heavily doped BAs (F-43m) with 1.56% substitution of B by Ge ([Ge] = 5.7×10²⁰ cm⁻³), periodic dopants in the neutral charge state, lattice vectors of the r2SCAN-relaxed undoped host by r2SCAN (remark: not checked against measurements) -> mean linear lattice strain if the cell were freed 0.295 %, linear lattice strain per dopant density 5.17 Å³, calculated change in the band gap from the dopants' lattice strain alone 0.009 eV
heavily W-doped α-Ga<sub>2</sub>O<sub>3</sub> (R-3c), [W] = 6.5×10²⁰ cm⁻³ (1.56% of Ga sites), periodic dopants in the neutral charge state, lattice vectors of the r2SCAN-relaxed undoped host by r2SCAN (remark: not checked against measurements) -> mean linear lattice strain if the cell were freed 0.155 %, lattice strain along c if the cell were freed 0.118 %, lattice strain perpendicular to c if the cell were freed 0.173 %, linear lattice strain per dopant density 2.39 Å³, calculated change in the band gap from the dopants' lattice strain alone -0.053 eV
heavily doped SiGe (F-43m) with 1.56% substitution of Si by V ([V] = 3.7×10²⁰ cm⁻³), ordered alloy, neutral dopants in a periodic supercell, undoped r2SCAN lattice parameters by r2SCAN (remark: not checked against measurements) -> mean linear lattice strain if the cell were freed 0.076 %, linear lattice strain per dopant density 2.07 Å³, calculated change in the band gap from the dopants' lattice strain alone 0.004 eV
V-doped 2H-MoSe<sub>2</sub> (P63/mmc) with 4.17% of Mo sites substituted (6.7×10²⁰ cm⁻³), charge-neutral periodic doped supercell of the layered bulk, at the pristine r2SCAN+rVV10 lattice parameters by r2SCAN+rVV10 (remark: not checked against measurements; rough, as the carriers share unlike valleys) -> mean linear lattice strain if the cell were freed -0.154 %, lattice strain along c if the cell were freed -0.764 %, lattice strain perpendicular to c if the cell were freed 0.151 %, linear lattice strain per dopant density -2.28 Å³, calculated change in the band gap from the dopants' lattice strain alone -0.041 eV
Zn<sub>2</sub>SnO<sub>4</sub> (P<sub>4122</sub>) with 12.5% of the Sn sites occupied by W (1.5×10²¹ cm⁻³), periodic dopants in the neutral charge state, lattice vectors of the r2SCAN-relaxed undoped host by r2SCAN (remark: not checked against measurements) -> mean linear lattice strain if the cell were freed 0.000 %, lattice strain along c if the cell were freed 0.203 %, lattice strain perpendicular to c if the cell were freed -0.102 %, linear lattice strain per dopant density 0.00 Å³, calculated change in the band gap from the dopants' lattice strain alone -0.006 eV
ZnO:Tl (P6₃mc) with [Tl] = 5.9×10²⁰ cm⁻³ (1.39% of Zn sites), periodic dopants in the neutral charge state, lattice vectors of the r2SCAN-relaxed undoped host by r2SCAN (remark: not checked against measurements) -> mean linear lattice strain if the cell were freed 0.234 %, lattice strain along c if the cell were freed 0.287 %, lattice strain perpendicular to c if the cell were freed 0.207 %, linear lattice strain per dopant density 3.98 Å³, calculated change in the band gap from the dopants' lattice strain alone -0.011 eV
anatase TiO<sub>2</sub> (I41/amd) with F at 1.56% of the O positions and a dopant density of 9.1 × 10²⁰ /cm³, periodic dopants in the neutral charge state, lattice vectors of the r2SCAN-relaxed undoped host by r2SCAN (remark: not checked against measurements) -> mean linear lattice strain if the cell were freed 0.052 %, lattice strain along c if the cell were freed -0.318 %, lattice strain perpendicular to c if the cell were freed 0.237 %, linear lattice strain per dopant density 0.57 Å³, calculated change in the band gap from the dopants' lattice strain alone -0.024 eV